compound & system & functional & remark & result \\
\hline
amorphous GaZnO_x (Ga/Zn = 1/1) & O atom (bonded to 1 Ga and 2 Zn at 1.83 to 1.93 Å), pristine, quenched model 7 & r2SCAN meta-GGA & such values missed their lab check; a learned potential made the glass & quadrupole coupling C_Q of ¹⁷O 5.99 MHz; field-gradient asymmetry η 0.52 \\
non-crystalline In–Ga–Zn oxide with [In]:[Ga]:[Zn] = 5:1:3 & O atom (bonded to 2 In and 2 Zn; 2.80 Å from the defect) at an O vacancy (charge 0; the missing O was bonded to 2 In, 1 Ga and 1 Zn; nearest metals In at 1.7 Å, In at 1.9 Å, Zn at 2.6 Å, Ga at 3.2 Å and Ga at 3.3 Å) & HSE06 on r²SCAN geometries & such values missed their lab check; a learned potential made the glass & quadrupole coupling C_Q of ¹⁷O 3.04 MHz \\
amorphous InGaO_x (In/Ga = 1/5) & O atom (neighbours Ga at 1.83 Å (which has 3 O), Ga at 1.87 Å (4 O), In at 2.22 Å (5 O); 2.12 Å from the defect) at an O vacancy holding one H (charge +1; as H on metal; the missing O was bonded to 1 In and 2 Ga; nearest metals Ga at 1.6 Å, Ga at 2.0 Å, In at 2.5 Å, Ga at 3.3 Å and Ga at 3.6 Å) & LAK on r²SCAN geometries & such values missed their lab check; a learned potential made the glass & quadrupole coupling C_Q of ¹⁷O 6.07 MHz; field-gradient asymmetry η 0.36 \\
amorphous In-Ga-Zn oxide (In:Ga:Zn = 4:1:1) & O atom (neighbours Zn at 1.91 Å (which has 4 O), In at 2.06 Å (5 O), In at 2.19 Å (4 O); 3.68 Å from the defect) at an O vacancy holding one H (charge -1; as H on metal; the missing O was bonded to 3 In and 1 Zn; nearest metals In at 1.9 Å, Zn at 2.2 Å, In at 2.3 Å, In at 2.5 Å and Ga at 3.2 Å) & LAK on r²SCAN geometries & such values missed their lab check; a learned potential made the glass; it may ionize in a larger cell; metals trap two of the electrons, and in HSE06 such forms are almost never as stable as charge +1 & quadrupole coupling C_Q of ¹⁷O 4.10 MHz; field-gradient asymmetry η 0.47 \\
non-crystalline In–Ga–Zn oxide with [In]:[Ga]:[Zn] = 2:3:1 & O atom (bonded to 1 In and 2 Ga at 1.80 to 2.20 Å), pristine, quenched model 8 & r2SCAN meta-GGA & such values missed their lab check; a learned potential made the glass & quadrupole coupling C_Q of ¹⁷O 5.37 MHz; field-gradient asymmetry η 0.51 \\
non-crystalline In–Ga–Zn oxide with [In]:[Ga]:[Zn] = 2:1:2 & O atom (bonded to 3 In and 1 Zn at 1.96 to 2.63 Å), pristine, quenched model 6 & HSE06 on r²SCAN geometries & such values missed their lab check; a learned potential made the glass & quadrupole coupling C_Q of ¹⁷O 5.28 MHz \\
non-crystalline In–Ga–Zn oxide with [In]:[Ga]:[Zn] = 2:1:1 & O atom (neighbours In at 2.05 Å (which has 5 O), In at 2.09 Å (6 O), In at 2.29 Å (4 O); 2.26 Å from the defect) at an O vacancy with one H 3.4 Å away (charge -1; as H on metal; the missing O was bonded to 3 In and 1 Zn; the metals nearest to the vacant site are Ga at 1.6 Å, In at 1.7 Å, In at 2.4 Å, Zn at 3.0 Å and In at 3.6 Å) & r2SCAN meta-GGA & such values missed their lab check; a learned potential made the glass; metals trap two of the electrons, and in HSE06 such forms are almost never as stable as charge +1 & quadrupole coupling C_Q of ¹⁷O 5.58 MHz; field-gradient asymmetry η 0.60 \\
amorphous InGaO_x (In/Ga = 1/2) & O atom (bonded to 2 In and 1 Ga; 3.51 Å from the defect) at an O vacancy holding two H (charge +2; as one H on metal and a hydroxyl; the missing O was bonded to 2 In and 1 Ga; nearest metals Ga at 1.9 Å, In at 2.3 Å, In at 2.4 Å, In at 3.4 Å and Ga at 3.5 Å) & HSE06 on r²SCAN geometries & such values missed their lab check; a learned potential made the glass; includes a lasting rearrangement of the glass & quadrupole coupling C_Q of ¹⁷O 6.50 MHz \\
amorphous In-Ga-Zn oxide (In:Ga:Zn = 1:3:2) & O atom (bonded to 1 In and 2 Ga; 3.76 Å from the defect) at interstitial H (charge +1; as a hydroxyl; nearest metals Ga at 2.4 Å, Zn at 2.6 Å, Ga at 2.7 Å, Ga at 2.9 Å and Zn at 3.0 Å) & HSE06 on r²SCAN geometries & such values missed their lab check; a learned potential made the glass & quadrupole coupling C_Q of ¹⁷O 5.89 MHz \\
amorphous InZnO_x (In/Zn = 2/1) & O atom (bonded to 2 In and 1 Zn; to 2 In and 2 Zn without the defect; 3.46 Å from the defect) at interstitial H (charge -1; as a hydroxyl; nearest metals Zn at 2.4 Å, In at 2.5 Å, Zn at 2.6 Å, In at 2.8 Å and In at 3.1 Å) & LAK on r²SCAN geometries & such values missed their lab check; a learned potential made the glass; metals trap two of the electrons, and in HSE06 such forms are almost never as stable as charge +1; includes a lasting rearrangement of the glass & quadrupole coupling C_Q of ¹⁷O 3.73 MHz \\
non-crystalline In–Ga–Zn oxide with [In]:[Ga]:[Zn] = 5:1:6 & O atom (bonded to 1 In and 3 Zn; 3.26 Å from the defect) at an O vacancy with one H 3.2 Å away (charge -1; as H on metal; the missing O was bonded to 1 In, 1 Ga and 1 Zn; the metals nearest to the vacant site are In at 1.7 Å, In at 2.0 Å, In at 2.3 Å, Zn at 2.3 Å and Zn at 3.7 Å) & HSE06 on r²SCAN geometries & such values missed their lab check; a learned potential made the glass; the structure isn't a minimum in HSE06; metals trap two of the electrons, and in HSE06 such forms are almost never as stable as charge +1 & quadrupole coupling C_Q of ¹⁷O 2.32 MHz \\
amorphous InGaO_x (In/Ga = 3/1) & O atom (bonded to 3 In; 2.65 Å from the defect) at interstitial H (charge -1; as a hydroxyl; nearest metals In at 2.3 Å, In at 2.4 Å, In at 2.7 Å, In at 2.9 Å and In at 2.9 Å) & r2SCAN meta-GGA & such values missed their lab check; a learned potential made the glass; metals trap two of the electrons, and in HSE06 such forms are almost never as stable as charge +1 & quadrupole coupling C_Q of ¹⁷O 3.58 MHz; field-gradient asymmetry η 0.54 \\